compound; symmetry; case; functional; remark; result; lab value
cleavage of the Si–Sn bond by HF in water for the SiF3-SnH3 cluster model of SiGeSn; -; 3 further explicit waters, etchant at 1 mol/L, associative path; LC-ωPBE-D3(BJ)/SMD//B3LYP-D4; this method missed its lab check; G_rel of the product complex (25 °C, reference: infinitely separated reactants) -76.7 kJ mol⁻¹; -
cubic CaF2; -; As at the F position; r2SCAN with HSE06 band edges; -; "ZPL energy for hole capture by the +1 charge state 5.07 eV; lattice relaxation energy for hole capture by the +1 charge state 2.65 eV; mean energy of the phonons coupled to hole capture by a centre of charge +1 36 meV; classical activation energy for non-radiative capture of a hole by the defect with charge +1 0.55 eV; PL band width W(300 K) for hole capture by the +1 state 0.94 eV"; -
substitutional Cl at the O site in low-density amorphous InGaZnO4 (ρ = 4.75 g/cm³); -; at an O site originally bonded to Ga at 1.83 Å, Zn at 2.00 Å, In at 2.06 Å; HSE06 (relaxed in HSE06); "a learned potential made the glass; not checked against measurements; one site in one model"; "reaction energy for filling the oxygen vacancy with ½Cl2 (charge state 0 → +1, Fermi level at the CBM, negative if favorable) -1.96 eV; reaction energy for filling the oxygen vacancy with ½Cl2 (charge state +2 → +1, Fermi level at the CBM, negative if favorable) -2.82 eV"; -
In-Ga-O in the amorphous phase (In:Ga at. ratio 3:1); -; O atom (neighbours In at 2.07 Å (which has 6 O), In at 2.23 Å (6 O), In at 2.34 Å (6 O), In at 2.60 Å (6 O)), defect-free, quenched sample 2, 1 eV broadening, energy scale calibrated to ZnO's measured peak; r2SCAN with a full core hole; "such values missed their lab check; a learned potential made the glass"; "onset energy of the oxygen K-edge NEXAFS spectrum at the 0.25 Mb level 530.75 eV; spectral centroid E_c of the oxygen K-edge absorption in the range 528 to 548 eV 537.82 eV; X-ray absorption peak energy E_p (O K edge, 1st of 2 peaks) 532.3 eV; O K-edge NEXAFS peak energy (2nd peak out of 2) 538.2 eV"; -
(Ca, Nb)-codoped w-GaN with Ca on 16.7% and Nb on 8.33% of cation sites; -; stress-free, one quasi-random Ga36Ca8Nb4N48 cell, single domain; r2SCAN+rVV10; -; "clamped-ion e33 -0.83 C/m²; e33 − e33^(0), with e33^(0) the clamped-ion term 1.91 C/m²; clamped-ion elastic constant C33 376 GPa"; -
(Zn, Mo) co-doped layered hexagonal GaN with 12.5% Zn and 4.17% Mo on the cation sites, layers held flat; -; stress-free, one quasi-random Ga40Zn6Mo2N48 cell; DFT-PBEsol; not checked against measurements; "unit-cell edge length a 3.318 Å; c lattice parameter 4.751 Å"; -
cubic diamond (C); -; Hf_i migration, path: the lowest for long-range travel, charge 0; DFT-PBEsol; "a rival form or path lies close; the same calculation in r2SCAN missed its lab check"; "pressure derivative of the migration barrier, dE_m/dP 1.4 Å^3; lowest slope of migration energy vs. tensile biaxial strain in the (001) plane among hop orientations -95 meV/%; dE_m/dε for in-plane biaxial strain, (001) plane (ε > 0 in tension, max. over orientations) -14 meV/%; min. dE_m/dε over orientations (uniaxial stress ∥ [110], tensile ε > 0) -444 meV/%; maximum strain derivative of the migration barrier over orientations, uniaxial stress along [110] (tensile strain positive) 431 meV/%"; -
isolated neutral Cr–Lu diatomic system; -; lowest electronic state found, relative to the separate atoms; scalar-relativistic Hartree-Fock; not checked against measurements; "interaction energy at a separation of 0.7 Å 636.4 eV; interaction energy at a separation of 0.8 Å 364.0 eV; interaction energy at a separation of 0.9 Å 213.4 eV; interaction energy at a separation of 1 Å 130.6 eV; interaction energy at a separation of 1.1 Å 83.54 eV; interaction energy at a separation of 1.2 Å 54.98 eV"; -
the gas-phase dissociation 4-ClC6H4NH2 → C6H6N (SMILES Nc1cc[c]cc1) + Cl; -; parent molecule: 4-chloroaniline; B2GP-PLYP-D3(BJ)//ωB97X-D3(BJ); not checked against measurements; dissociation energy at 0 K 4.18 eV; -
c-Si; -; interstitial Mn atom, in its lowest form at each charge; hybrid DFT (HSE06); -; "donor level (0/+) above E_v 0.97 eV; pressure derivative of the (+1/0) level position above the valence-band maximum -23 meV/GPa; pressure derivative of the (+1/0) level depth below the conduction-band minimum 5 meV/GPa"; Si (Fd-3m): defect level above the valence band 0.75 eV (for Mn, donor (0/+), interstitial)
monoclinic HfO2(001) between TaN(001) electrodes; -; model's 2 Ta atoms bonded to five N, two Ta and one O in the electrode in a stack; PBEsol on r2SCAN geometries; "atoms' shifts narrowly missed their lab check; one small model of the interface; the stack has a lower, rebuilt form"; "mean initial-state Ta 4f binding energy shift relative to the electrode-interior average 0.15 eV; minimum initial-state Ta 4f core-level shift relative to the mean line inside the electrode 0.01 eV; highest tantalum 4f core-level binding-energy shift (initial state) from the average over the interior of the electrode 0.29 eV"; -
tetragonal (P42/nmc) ZrO2 with Be on 6.25% of the cation sites and compensating vacancies on 3.12% of the O sites; -; stress-free, one quasi-random Zr30Be2O62 cell; hybrid DFT (HSE06); "not checked against measurements; the tetragonal cell is distorted, and is tetragonal only on average"; "smallest of the three pseudocubic lattice parameters 5.068 Å; intermediate-length cell edge in the pseudocubic setting 5.095 Å; max(a_pc, b_pc, c_pc) 5.186 Å"; -
CaSi2; No. 166; C at the Si position, the 6c Si site whose nearest neighbor is Si at 2.38 Å; RPBE + defect scattering theory; not checked against measurements; Δρ_0,avg/c in the dilute limit 43.8 μΩ cm per at.%; -
wurtzite AlN; -; Ta at the Al position, neutral, 2 unpaired electrons, 1e20 defects/cm³, 300 K, relaxation-time approximation; r2SCAN + T-matrix and Boltzmann transport; "this method missed its lab check; leaves out scattering by the defect's spin or reorientation"; "cut-off frequency below which phonon modes account for 50% of the lattice heat conduction 7.1 THz; phonon mean free path (MFP) at which cumulative κ reaches 50% of the total 42 nm"; -
Y-doped, O-deficient tetragonal ZrO2 (P42/nmc) with Y on 6.25% of cation sites and compensating vacancies on 1.56% of O sites; -; clamped to the polar phase's (111) plane at +3% biaxial strain, in its own lowest orientation, one quasi-random Zr30Y2O63 cell; DFT-PBEsol; "the same calculation in r2SCAN+rVV10 missed its lab check; the tetragonal cell is distorted, and is tetragonal only on average"; relative phase energy with the monoclinic film taken as zero 20.9 meV per formula unit; -
gas-phase reaction SiHMe3 → SiMe3 + H; -; -; CCSD(T)//PBE0-D3(BJ); -; DH_298 (bond dissociation enthalpy) 394.9 kJ mol⁻¹; -
the reaction HCOOH* → COOH* + H* on Rh(211); -; -; rev-vdW-DF2; -; "C-H separation at the saddle point for the dissociating bond 1.37 Å; abs(ν_imag) at the TS, rigid slab 316 1/cm; net atomic Bader charges summed over the adsorbate in the transition state -0.25 e; ΔE_ZPE‡ for the forward reaction -0.11 eV"; -
gas-phase dissociation GaBr3(NCMe) → GaBr3 + MeCN; -; NCMe: acetonitrile; ωB97M-V//ωB97X-D3(BJ); not checked against measurements; dissociation energy at 0 K 0.82 eV; -
rutile TiO2 supercell (8 formula units) with 1 Ge substituting for Ti; -; stress-free, space group C2/m, the ideal rutile cell's axes a ≤ b; r2SCAN+rVV10; "this method missed its lab check; undoped rutile TiO2 comes out much too soft"; "polar soft-mode frequency ω_SM along a 80 1/cm; soft-mode frequency ω_s in the b direction 80 1/cm; c-axis soft-mode frequency 108 1/cm; relative weight of the soft mode in the phonon part of the permittivity (E ∥ a) 0.22; soft-mode dielectric strength normalised to the sum over all polar phonons (E ∥ b) 0.22; Δε_soft/ε_ion along c 0.45"; -
MeOH adsorbed on bare bixbyite Y2O3(111); -; coverage 0.52 per nm², intact; r2SCAN+rVV10; at best metastable, as a reacted form is lower in r2SCAN+rVV10; "Bader charge on the adsorbate (net, positive for electron loss) -0.05 e; vacuum energy level shift on adsorption -0.12 eV"; -
gaseous Al(CH3)2Br; -; 10 Pa in 100 Pa of N2; unimolecular rate theory on PBE0-D3(BJ); the same calculation in ωB97M-V missed its lab check on main-group rates; "log10 of an upper bound on the total one-step unimolecular decomposition rate in s⁻¹ at 100 °C -28.3; log10 of an upper bound on the total one-step unimolecular decomposition rate in s⁻¹ at 200 °C -18.5; log10 of an upper bound on the total one-step unimolecular decomposition rate in s⁻¹ at 300 °C -12.2; log10 of an upper bound on the total one-step unimolecular decomposition rate in s⁻¹ at 400 °C -7.7; T at which k_uni,max = 0.01 s⁻¹ (upper bound, all one-step unimolecular decomposition channels) 595 °C"; -
a-Al2O3; -; reaction Al-O + CH3OH → Al-OCH3 + H-O of one molecule with one Al-O bond, at one 1.81 Å bond picked as typical, with the attacked Al bonded to 4 O, and the leaving O to 4 Al at angles of 105°, 106° and 109° to the bond, at the transition state; r2SCAN+rVV10; "a learned potential made the glass; other bonds change too; a higher saddle may lie on the way"; "net atomic charge on the attacked Al (Bader) 2.50 e; atoms-in-molecules (AIM) net charge of the leaving oxygen -1.60 e; q_Bader(O of the molecule) -1.39 e; AIM charge on the hydrogen atom being transferred 0.66 e"; -
N at the Σ13 symmetric tilt grain boundary of fcc Cu with boundary plane (320) and tilt axis [001]; -; one solute atom per 0.69 nm²; DFT-PBEsol; the same calculation in r2SCAN missed its lab check; E_seg at the most stable segregation site, relative to an interstitial site in bulk Cu (negative if bound) -0.79 eV; -
surface reaction CH2CCHC_ads → CHCCHC_ads + H_ads on single-crystal Ru(10-15); -; -; harmonic transition-state theory on RPBE//rev-vdW-DF2; -; "log10 k_f(200 °C) in s⁻¹ 4.3; log10 k_f(300 °C) in s⁻¹ 5.8; log10 k_f(400 °C) in s⁻¹ 7.0; log10 of the site-normalized backward rate constant in s⁻¹ at unit coverages, 300 °C 5.6"; -
Ni3Al; No. 221; B_i migration, at the highest saddle for diffusion in three dimensions, B next to 4 Ni and 2 Al; DFT (r2SCAN); "run without spin, though r2SCAN would give the crystal moments; rough, from a coarse k-mesh"; relaxation volume ΔV_rel 11.0 Å^3; -
noncentrosymmetric orthorhombic Pca2₁ polymorph of Hf0.5Zr0.5O2; -; (001) film at +2% biaxial strain, one quasi-random Hf16Zr16O64 cell; r2SCAN+rVV10; -; "average Bader charge of Hf 2.73 e; average Bader charge of Zr 2.69 e; average Bader charge of O -1.36 e"; -
bare Mo(110) surface; -; "reaction Hacac → C5H7O2* + H* (by C-H scission; Hacac = acetylacetone (enol)), 1.12 nm² cell"; r2SCAN+rVV10; not checked against measurements; reaction energy with the products still adsorbed and the surface annealed, referenced to the separated reactants -3.53 eV; -
amorphous In-Ga oxide (In:Ga = 1:1); -; "In atom (bonded to 6 O; 3.52 Å from the defect) at an O vacancy holding two H (charge +2; as one H on metal and a hydroxyl; the missing O was bonded to 1 In and 2 Ga; nearest metals Ga at 1.6 Å, In at 2.1 Å, Ga at 2.7 Å, Ga at 3.0 Å and In at 3.2 Å)"; LAK on r2SCAN geometries; "such values missed their lab check, which had only other elements; a learned potential made the glass"; ¹¹⁵In quadrupole coupling C_Q (eQV_zz/h) -252 MHz; -
addition reaction WO2Cl2 + HI → WO(OH)Cl2I in the gas phase; -; -; ωB97X-D3(BJ); -; W Hirshfeld charge (product) 0.69 e; -
polar orthorhombic (Pca21) HfO2 with Lu on 3.12% of the cation sites and Ta on 3.12% of the cation sites; -; stress-free, one quasi-random Hf30LuTaO64 cell, single domain, axis 1 the long one and 3 along the polarization as counted from fluorite; DFT (LDA); not checked against measurements; "elastic stiffness C11 427 GPa; elastic stiffness C22 416 GPa; elastic stiffness C33 399 GPa; elastic stiffness C23 140 GPa; elastic stiffness C13 134 GPa; elastic stiffness C12 171 GPa"; -
Cr-doped polar orthorhombic Hf0.5Zr0.5O2 (Pca2₁) with Cr on 6.25% of cation sites and charge-compensating vacancies on 1.56% of O sites; -; stress-free, one quasi-random Hf15Zr15Cr2O63 cell, uniform polarization reversal through the tetragonal structure; DFT (LDA); "the same calculation in r2SCAN+rVV10 missed its lab check; the tetragonal structure is distorted; real films switch at far lower fields"; "intrinsic coercive field from the maximum slope of the switching path, forward 13.6 MV/cm; intrinsic coercive field from the maximum slope of the switching path, backward 30.7 MV/cm"; -
the aqueous cleavage of the Sn-O bond of Sn(CH3)(OH)2-OSn(OH)2CH3 (a cluster model of a tin-oxo resist) by HF2⁻; -; 3 further explicit waters, etchant at 1 mol/L, an alternative to the lowest path found, a path on which the metal first binds the new group; PBE0-D3(BJ)/SMD//B3LYP-D4; "this method missed its lab check; the metal has fewer neighbors than in many solids, so may react far more easily than its film; the metal may hold too few waters; ωB97M-V's barriers on metals are below measured ones; forms with a further bridge, which can be much lower, were left out"; Δ‡G at 25 °C (greatest increase from the reactants or any preceding local minimum) 35.6 kJ mol⁻¹; -